Task: estimate the LAK on r2SCAN geometries result for an O atom (bonded to 1 In, 1 Ga and 1 Zn; 3.59 Å from the defect) at interstitial H (charge -1; as a hydroxyl; nearest metals Zn at 2.5 Å, Ga at 2.5 Å, In at 2.6 Å, Zn at 2.6 Å and Zn at 2.9 Å) in amorphous In-Ga-Zn-O (In:Ga:Zn = 1:3:6) (remark: such values missed their lab check; a learned potential made the glass; metals trap two of the electrons, and in HSE06 such forms are almost never as stable as charge +1; includes a lasting rearrangement of the glass).
Answer: quadrupole coupling C_Q of ¹⁷O 3.81 MHz

Task: estimate the r2SCAN meta-GGA result for an O atom (neighbours Ga at 1.90 Å (which has 4 O), Ga at 2.04 Å (5 O), Zn at 2.05 Å (4 O); 2.38 Å from the defect) at an O vacancy (charge +2; the missing O was bonded to 2 In, 1 Ga and 1 Zn; nearest metals In at 2.1 Å, Ga at 2.2 Å, Zn at 2.5 Å, Zn at 3.6 Å and In at 3.6 Å) in amorphous In-Ga-Zn oxide (In:Ga:Zn = 1:3:2) (remark: such values missed their lab check; a learned potential made the glass).
Answer: quadrupole coupling C_Q of ¹⁷O -3.95 MHz and field-gradient asymmetry η 0.54

Q: What does r2SCAN meta-GGA give for an O atom (bonded to 2 In and 1 Ga at 1.87 to 2.16 Å) in amorphous In-Ga-Zn-O (In:Ga:Zn = 2:1:1) (pristine, quenched model 5) (remark: such values missed their lab check; a learned potential made the glass)?
A: The quadrupole coupling C_Q of ¹⁷O is 4.51 MHz and the field-gradient asymmetry η is 0.61.

Task: estimate the LAK on r2SCAN geometries result for an O atom (bonded to 1 In, 1 Ga and 1 Zn; 3.36 Å from the defect) at interstitial H (charge -1; as a hydroxyl; nearest metals Ga at 2.4 Å, In at 2.7 Å, Ga at 2.7 Å, In at 2.9 Å and Ga at 3.2 Å) in a-InGaZnO₄ cooled at a rate of 3 × 10¹² K/s (remark: such values missed their lab check; a learned potential made the glass; it may ionize in a larger cell; metals trap two of the electrons, and in HSE06 such forms are almost never as stable as charge +1).
Answer: quadrupole coupling C_Q of ¹⁷O 4.84 MHz

Q: What does r2SCAN meta-GGA give for an O atom (bonded to 1 Ga and 2 Zn at 1.82 to 1.90 Å) in amorphous gallium zinc oxide with an atomic Ga:Zn ratio of 1:2 (pristine, quenched model 2) (remark: such values missed their lab check; a learned potential made the glass)?
A: The quadrupole coupling C_Q of ¹⁷O is 5.08 MHz and the field-gradient asymmetry η is 0.25.

Q: What does LAK on r2SCAN geometries give for an O atom (bonded to 2 In and 2 Zn; 3.74 Å from the defect) at an O vacancy holding one H (charge -1; as H on metal; the missing O was bonded to 1 Ga and 2 Zn; nearest metals In at 1.6 Å, In at 1.8 Å, Zn at 1.9 Å, Zn at 3.5 Å and In at 3.6 Å) in amorphous In-Ga-Zn oxide (In:Ga:Zn = 5:1:3) (remark: such values missed their lab check; a learned potential made the glass; it may ionize in a larger cell; metals trap two of the electrons, and in HSE06 such forms are almost never as stable as charge +1)?
A: The quadrupole coupling C_Q of ¹⁷O is -1.62 MHz.

Q: What does HSE06 on r2SCAN geometries give for an O atom (bonded to 2 In, 1 Ga and 1 Zn at 1.84 to 2.23 Å) in amorphous In-Ga-Zn oxide (In:Ga:Zn = 3:1:1) (defect-free, quenched sample 4) (remark: such values missed their lab check; a learned potential made the glass)?
A: The quadrupole coupling C_Q of ¹⁷O is 2.74 MHz.

Q: What does r2SCAN with semicore states give for an O atom (bonded to 3 In and 1 Ga at 1.89 to 2.37 Å) in amorphous In-Ga-Zn oxide (In:Ga:Zn = 1:2:1) (defect-free, quenched sample 1) (remark: such values missed their lab check; a learned potential made the glass)?
A: The quadrupole coupling C_Q of ¹⁷O is 4.71 MHz.

Q: What does r2SCAN meta-GGA give for an O atom (bonded to 3 In and 1 Zn; 3.30 Å from the defect) at an O vacancy holding two H (charge +2; as one H on metal and a hydroxyl; the missing O was bonded to 2 In and 2 Zn; nearest metals Zn at 1.9 Å, In at 2.0 Å, In at 2.3 Å, Zn at 3.0 Å and Zn at 3.5 Å) in amorphous indium zinc oxide with an atomic In:Zn ratio of 1:2 (remark: such values missed their lab check; a learned potential made the glass)?
A: The quadrupole coupling C_Q of ¹⁷O is 2.47 MHz and the field-gradient asymmetry η is 0.43.

Task: estimate the r2SCAN with semicore states result for an O atom (bonded to 4 In at 2.16 to 2.23 Å) (the higher in coupling of 2 such) in amorphous In-Ga-Zn oxide (In:Ga:Zn = 10:1:1) (defect-free, quenched sample 2) (remark: such values missed their lab check; a learned potential made the glass).
Answer: quadrupole coupling C_Q of ¹⁷O 1.61 MHz

Task: estimate the r2SCAN with semicore states result for an O atom (bonded to 1 In and 3 Zn at 1.93 to 2.11 Å) in amorphous In-Zn oxide (In:Zn = 1:3) (defect-free, quenched sample 2) (remark: such values missed their lab check; a learned potential made the glass; the sign means little, as η is near 1).
Answer: quadrupole coupling C_Q of ¹⁷O 2.43 MHz

Task: estimate the LAK on r2SCAN geometries result for an O atom (bonded to 2 In and 1 Zn at 2.03 to 2.24 Å) in amorphous In-Ga-Zn oxide (In:Ga:Zn = 3:1:2) (defect-free, quenched sample 2) (remark: such values missed their lab check; a learned potential made the glass).
Answer: quadrupole coupling C_Q of ¹⁷O -2.29 MHz

Q: What does HSE06 on r2SCAN geometries give for an O atom (bonded to 1 In and 2 Ga; 2.63 Å from the defect) at interstitial H (charge -1; as H on metal; nearest metals Ga at 1.6 Å, In at 2.5 Å, In at 2.7 Å, Ga at 3.2 Å and Ga at 3.3 Å) in amorphous In-Ga-Zn-O (In:Ga:Zn = 3:2:1) (remark: such values missed their lab check; a learned potential made the glass; usually not the lowest form at this charge; includes a lasting rearrangement of the glass)?
A: The quadrupole coupling C_Q of ¹⁷O is 4.90 MHz.

Task: estimate the LAK on r2SCAN geometries result for an O atom (bonded to 1 In and 2 Zn at 1.95 to 2.05 Å) in amorphous In-Ga-Zn-O (In:Ga:Zn = 1:1:2) (pristine, quenched model 6) (remark: such values missed their lab check; a learned potential made the glass).
Answer: quadrupole coupling C_Q of ¹⁷O 5.03 MHz

Q: What does r2SCAN meta-GGA give for an O atom (bonded to 1 In and 3 Zn; to 1 In, 1 Ga and 2 Zn without the defect; 1.92 Å from the defect) at an O vacancy holding two H (charge +2; as one H on metal and a hydroxyl; the missing O was bonded to 1 In and 3 Zn; nearest metals Zn at 1.7 Å, Zn at 2.2 Å, Zn at 2.2 Å, In at 2.5 Å and Zn at 3.0 Å) in amorphous In-Ga-Zn-O (In:Ga:Zn = 2:1:3) (remark: such values missed their lab check; a learned potential made the glass)?
A: The quadrupole coupling C_Q of ¹⁷O is 1.65 MHz and the field-gradient asymmetry η is 0.30.

Q: What does LAK on r2SCAN geometries give for an O atom (bonded to 3 Ga; to 2 Ga and 1 Zn without the defect; 3.40 Å from the defect) at an O vacancy holding one H (charge -1; as H on metal; the missing O was bonded to 2 Ga and 1 Zn; nearest metals Ga at 1.3 Å, Ga at 2.0 Å, Zn at 2.1 Å, Ga at 3.1 Å and Ga at 3.3 Å) in amorphous Ga-Zn oxide (Ga:Zn = 2:1) (remark: such values missed their lab check; a learned potential made the glass; metals trap two of the electrons, and in HSE06 such forms are almost never as stable as charge +1; the sign means little, as η is near 1)?
A: The quadrupole coupling C_Q of ¹⁷O is 3.94 MHz.